Computed values

PBEsol gives InAuPdSn [#156] an elastic stiffness coefficient c$_{13}$ of 85.88 GPa, an elastic stiffness coefficient c$_{33}$ of 178.9 GPa, an elastic stiffness coefficient c$_{44}$ of 45.81 GPa, a Drude ħω_p (rms average over x, y and z) of 7.158 eV, an ab-plane unscreened plasma frequency of 7.821 eV and a c-axis unscreened plasma energy of 5.601 eV.